Computed values

Task: estimate the r²SCAN+rVV10, with independent particles result for BaAuSn (Imm2, orthorhombic).
Answer: Im(ñ) of the film at 248 nm 1.95 and film RI at 248 nm 1.36